Calculations on cubic HgInI (space group F-43m) with LDA yield a mean electron effective mass of 0.25 electron masses.
Calculations on Ru2AlSi (space group Fm-3m) (+0.5% uniaxial strain along [110]) with r2SCAN+rVV10 yield a computed band gap of 0.00 eV.
Calculations on tetragonal Rb5NaS2Te (space group P4/mmm) with HISS yield an elastic constant C44 of 2.19 GPa, a highest zone-centre vibration of the computed cell of 326.9 cm⁻¹, a Poisson's ratio (Hill average) of 0.341, a longitudinal speed of sound in a polycrystal of 2.851 km/s, a transverse speed of sound in a polycrystal of 1.402 km/s and an elastic Debye temperature of 127.7 K.
With PET-OMat-S+D3(BJ) (machine-learned potential), we obtain for monoclinic LiCuGa2Se2S2 (space group C2) (under biaxial strain of +2.4% in the (010) plane) a lowest optical phonon at the zone centre (negative if imaginary) of 68.94 cm⁻¹.